Calculated properties

Formula  Symmetry  Method  Result
CrAl  Fd-3m  DFT (r2SCAN)  average partial charge on chromium by Bader partitioning -0.30 e; average partial charge on aluminum by Bader partitioning 0.30 e
In6Ag3Ba2  No. 189  DFT (r2SCAN)  average partial charge on barium by Bader partitioning 1.28 e; average partial charge on silver by Bader partitioning -0.68 e; average partial charge on indium by Bader partitioning -0.09 e
YPb2SbO6  No. 225  DFT (r2SCAN)  average partial charge on lead by Bader partitioning 1.40 e; average partial charge on yttrium by Bader partitioning 2.24 e; average partial charge on antimony by Bader partitioning 3.11 e; average partial charge on oxygen by Bader partitioning -1.36 e
SnNa2SiS4  No. 31  r2SCAN+rVV10  average partial charge on sodium by Bader partitioning 0.86 e; average partial charge on tin by Bader partitioning 1.03 e; average partial charge on silicon by Bader partitioning 2.68 e; average partial charge on sulfur by Bader partitioning -1.36 e
ZnNiO(AsO4)  Pnma  r2SCAN+U  average partial charge on zinc by Bader partitioning 1.38 e; average partial charge on nickel by Bader partitioning 1.52 e; average partial charge on arsenic by Bader partitioning 2.85 e; average partial charge on oxygen by Bader partitioning -1.15 e
InCdCsBr4  No. 11  r2SCAN+rVV10  average partial charge on cesium by Bader partitioning 0.86 e; average partial charge on cadmium by Bader partitioning 1.00 e; average partial charge on indium by Bader partitioning 0.71 e; average partial charge on bromine by Bader partitioning -0.64 e
Ga6La4O15  No. 46  DFT (r2SCAN)  average partial charge on lanthanum by Bader partitioning 2.22 e; average partial charge on gallium by Bader partitioning 1.91 e; average partial charge on oxygen by Bader partitioning -1.35 e
Sc5GaGe2  I4/mcm  DFT (r2SCAN)  average partial charge on scandium by Bader partitioning 1.36 e; average partial charge on gallium by Bader partitioning -2.49 e; average partial charge on germanium by Bader partitioning -2.04 e
Ni2InAl  P63/mmc  DFT (r2SCAN)  average partial charge on nickel by Bader partitioning -1.06 e; average partial charge on indium by Bader partitioning 0.42 e; average partial charge on aluminum by Bader partitioning 1.69 e
HfInBa2O6  No. 225  DFT (r2SCAN)  average partial charge on barium by Bader partitioning 1.59 e; average partial charge on indium by Bader partitioning 1.98 e; average partial charge on hafnium by Bader partitioning 2.65 e; average partial charge on oxygen by Bader partitioning -1.30 e
ScNbS4  C2/m  r2SCAN+rVV10  average partial charge on scandium by Bader partitioning 1.83 e; average partial charge on niobium by Bader partitioning 2.07 e; average partial charge on sulfur by Bader partitioning -0.97 e
HfVAt6  P-31m  r2SCAN+rVV10  average partial charge on hafnium by Bader partitioning 1.88 e; average partial charge on vanadium by Bader partitioning 1.11 e; average partial charge on astatine by Bader partitioning -0.50 e
Al2Au8Sc  No. 12  DFT (r2SCAN)  average partial charge on scandium by Bader partitioning 1.72 e; average partial charge on gold by Bader partitioning -0.69 e; average partial charge on aluminum by Bader partitioning 1.89 e
YTl3Sb2S6  No. 12  r2SCAN+rVV10  average partial charge on thallium by Bader partitioning 0.60 e; average partial charge on yttrium by Bader partitioning 2.00 e; average partial charge on antimony by Bader partitioning 1.29 e; average partial charge on sulfur by Bader partitioning -1.06 e
InAgCaF6  No. 102  DFT (r2SCAN)  average partial charge on silver by Bader partitioning 0.80 e; average partial charge on calcium by Bader partitioning 1.70 e; average partial charge on indium by Bader partitioning 2.20 e; average partial charge on fluorine by Bader partitioning -0.78 e
ZnSeO4  No. 31  DFT (r2SCAN)  average partial charge on zinc by Bader partitioning 1.47 e; average partial charge on selenium by Bader partitioning 2.98 e; average partial charge on oxygen by Bader partitioning -1.11 e
Rb2CuTaS4  Fddd  r2SCAN+rVV10  average partial charge on rubidium by Bader partitioning 0.84 e; average partial charge on copper by Bader partitioning 0.46 e; average partial charge on tantalum by Bader partitioning 1.97 e; average partial charge on sulfur by Bader partitioning -1.03 e
HfFeRuAl  F-43m  DFT (r2SCAN)  average partial charge on hafnium by Bader partitioning 1.47 e; average partial charge on iron by Bader partitioning -0.75 e; average partial charge on ruthenium by Bader partitioning -2.17 e; average partial charge on aluminum by Bader partitioning 1.45 e
Sr2ScPt4Si3  P-4m2  DFT (r2SCAN)  average partial charge on strontium by Bader partitioning 1.39 e; average partial charge on scandium by Bader partitioning 1.56 e; average partial charge on platinum by Bader partitioning -1.48 e; average partial charge on silicon by Bader partitioning 0.52 e
Ru5Hf2GeB2  No. 127  DFT (r2SCAN)  average partial charge on hafnium by Bader partitioning 1.74 e; average partial charge on ruthenium by Bader partitioning -0.58 e; average partial charge on germanium by Bader partitioning 0.11 e; average partial charge on boron by Bader partitioning -0.35 e
IrSb2  No. 58  DFT (r2SCAN)  average partial charge on iridium by Bader partitioning -0.87 e; average partial charge on antimony by Bader partitioning 0.43 e
Fe4Y7C9  No. 12  DFT (r2SCAN)  average partial charge on yttrium by Bader partitioning 1.73 e; average partial charge on iron by Bader partitioning 0.12 e; average partial charge on carbon by Bader partitioning -1.40 e
MgHf2Co2Ir2Al  P-4m2  DFT (r2SCAN)  average partial charge on magnesium by Bader partitioning 1.60 e; average partial charge on hafnium by Bader partitioning 1.64 e; average partial charge on cobalt by Bader partitioning -0.69 e; average partial charge on iridium by Bader partitioning -2.65 e; average partial charge on aluminum by Bader partitioning 1.81 e
CmVS3  No. 62  DFT (r2SCAN)  mean net Bader charge per curium atom 1.86 e; average partial charge on vanadium by Bader partitioning 1.50 e; average partial charge on sulfur by Bader partitioning -1.12 e
PtCoP  No. 216  DFT (r2SCAN)  average partial charge on cobalt by Bader partitioning 0.44 e; average partial charge on platinum by Bader partitioning -0.45 e; average partial charge on phosphorus by Bader partitioning 0.01 e
CuNiFeGe2  No. 51  DFT (r2SCAN)  average partial charge on iron by Bader partitioning 0.21 e; average partial charge on nickel by Bader partitioning -0.17 e; average partial charge on copper by Bader partitioning 0.05 e; average partial charge on germanium by Bader partitioning -0.04 e
VTiS4  No. 12  r2SCAN+rVV10  average partial charge on titanium by Bader partitioning 1.82 e; average partial charge on vanadium by Bader partitioning 1.59 e; average partial charge on sulfur by Bader partitioning -0.85 e
C10H10F2N2O4  No. 4  r2SCAN+rVV10  average partial charge on carbon by Bader partitioning 0.68 e; average partial charge on hydrogen by Bader partitioning 0.19 e; average partial charge on oxygen by Bader partitioning -1.20 e; average partial charge on nitrogen by Bader partitioning -1.31 e; average partial charge on fluorine by Bader partitioning -0.68 e
In4Mg9  No. 87  DFT (r2SCAN)  average partial charge on magnesium by Bader partitioning 1.10 e; average partial charge on indium by Bader partitioning -2.48 e
AuAgBaTe2  No. 67  r2SCAN+rVV10  average partial charge on silver by Bader partitioning 0.23 e; average partial charge on barium by Bader partitioning 1.40 e; average partial charge on gold by Bader partitioning -0.24 e; average partial charge on tellurium by Bader partitioning -0.70 e
RhSrC2  No. 38  DFT (r2SCAN)  average partial charge on strontium by Bader partitioning 1.47 e; average partial charge on rhodium by Bader partitioning -0.04 e; average partial charge on carbon by Bader partitioning -0.72 e
Al2InMgSr  No. 44  DFT (r2SCAN)  average partial charge on strontium by Bader partitioning 1.35 e; average partial charge on magnesium by Bader partitioning 1.43 e; average partial charge on indium by Bader partitioning -1.72 e; average partial charge on aluminum by Bader partitioning -0.53 e